DFT results

We ran hybrid DFT (HSE06) on NiZnYGe2(100) (I-4m2) (4.0 Å thick film) (remark: doubtful: it includes the strain energy of another functional's geometry) and found that its specific surface energy is 1.30 J m-2.
We ran hybrid DFT (HSE06) on USbSe (P4/nmm) and found that its calculated band-gap energy is 0.00 eV.